{"formula": "SiOCH, modeled as methylated amorphous SiO2 with 2.8 Si-CH3 and 1.4 OH per nm²", "case": "reaction O-H* + Ru(PhEt)(Et-chd) → O-Ru(PhEt)(Et-chd·H)* (Ru(PhEt)(Et-chd) = (1-ethyl-1,4-cyclohexadiene)(ethylbenzene)ruthenium) at a full inhibitor layer of acetic acid (bound by AcOH + OH* → C2H3O2* + H2O; 0.7 per nm²), in-plane cell area 1.45 nm²", "xc": "r²SCAN+rVV10", "remark": "not checked against measurements; crowded by its periodic images; one patch of a glass that a learned potential made; the slab may have a lower form", "activation barrier (from the adsorbed state) [eV]": 1.89}
{"formula": "chlorine-passivated Si(100)-2×1 surface with one chlorine atom on each dimer atom", "case": "etch step (*Si)2(*SiCl)SiCl + HCl(g) → (*Si)2SiCl2 + *SiHCl (HCl breaking the Si-Si dimer bond; biaxially strained by +2%), A_cell = 1.23 nm²", "xc": "rev-vdW-DF2//r²SCAN+rVV10", "remark": "r2SCAN+rVV10 missed its lab check on barriers; a lower path may exist", "activation barrier (from the adsorbed state) [eV]": 1.45, "transition-state energy (relative to the separated reactants) [eV]": 1.31, "reverse barrier [eV]": 1.60, "overall barrier (largest rise from any state to a later one) [eV]": 1.45}